r2SCAN on HSE06 geometries run on diamond (carbon), Al-vacancy complex (V(C)–Al(C)), Q = -1, S = 1, symmetry ≈ D3d (remark: such values missed their lab check; not corrected for spin contamination) finished: ZFS parameter D (spin-spin only) = 865 MHz, magnitude of the zero-field splitting parameter E (spin-spin contribution only) = 0.00 MHz